Calculated properties

[r²SCAN+rVV10 on rev-vdW-DF2 geometries] adsorbate-free rutile-type TiO2(110), ordered monolayer of the thiol C10H5F17S (R-SH → RS* + H*, R = 1H,1H,2H,2H-perfluorodecyl, H* on a surface anion) (remark: not checked against measurements; sensitive to the slab's thickness; a small difference, which magnifies errors): differential reaction energy per molecule from 2.09 to 2.61 molecules/nm² (negative = favorable) = -1.2 eV